With GGA-PBEsol, we obtain for Cd1 O8 Sn3 Zn1 in Cm (+1.5% axial strain in the [010] direction) (remark: doubtful) a direction-averaged optical dielectric constant of 4.501 and an isotropically averaged refractive index n(λ → ∞) of 2.122.